DFT results

compound, symmetry, system, functional, result
Ti2Ru4PtAl3, No. 160, [0001] axis strained uniaxially by +3%, r²SCAN+rVV10, volume 14.0 Å3/atom
MnRu, No. 38, cell parameters taken from MnNi, PBEsol, mean nearest-neighbor separation 2.464 Å; mean bond length between the Ru site and its 12 nearest neighbours 2.474 Å